Crystal	Case	Theory	Remark	log10(net TOF / s⁻¹) at 150 °C, without competing reactions	log10(net TOF / s⁻¹) at 250 °C, without competing reactions	log10(net TOF / s⁻¹) at 350 °C, without competing reactions
amorphous SiO₂ with 4.1 OH/nm²	reaction O-H* + HfCl4 → O-HfCl3* + HCl at a full inhibitor layer of tris(dimethylamino)(methyl)silane (bound by SiMe(NMe2)3 + H* → SiC5H15N2* + C2H7N; 1.4 per nm²), surface cell area 1.45 nm², p = 10 Pa	transition-state theory on HSE06-D3(BJ)//r2SCAN+rVV10	not checked against measurements; one patch of a glass that a learned potential made; the slab has a lower form; with estimated vibrations	1.2	1.0	0.8
amorphous Si3N4 with 4.3 NH2 and 4.3 NH per nm²	reaction N-H* + RuCp2 → N-Ru(C5H5)* + CpH (RuCp2 = bis(cyclopentadienyl)ruthenium) at a full inhibitor layer of acetylacetone (enol) (bound by Hacac + NH2* → C5H7O2* + NH3; 3.4 per nm²), 1.16 nm² cell, gas at 10 Pa	transition-state theory on HSE06-D3(BJ)//r2SCAN+rVV10	not checked against measurements; from a constrained structure, not a true saddle; its edge-sharing tetrahedra may be unusually reactive; one patch of a glass that a learned potential made; the final products' energy is unknown; the slab has a lower form; with estimated vibrations	-70.5	-57.2	-48.1